Simulation summary

When the point defect Cl_O (site 3 of 5) in lead scandium tantalum oxide in Pmm2 (x_Cl = 8.33%) is calculated with PBE0 (remark: doubtful), the net spin moment of the cell is 0.000 μB and the largest spin moment on one atom is 0.000 μB.
When the point defect Ni_In (site 2 of 2) in rhombohedral indium(II) selenide (on 1 of 14 sublattice sites) is calculated with HSE06 (remark: doubtful), the net spin moment of the cell is 3 μB.
We ran GGA-PBEsol on the point defect V_Na× (9-fold site) in hexagonal trisodium phosphide in P6₃/mmc (calculated in a cell of 24 atoms) (remark: doubtful: the moment doesn't fit the electron count, so bands are partly filled on this k-mesh) and found that its net spin moment of the cell is 0.900 μB and its largest spin moment on one atom is 0.114 μB.
We ran r²SCAN on the point defect Au_Zn in PbZnF₆ in R3̄ (on 1 of 4 sublattice sites) and found that its net spin moment of the cell is 1 μB and its largest spin moment on one atom is 0.678 μB.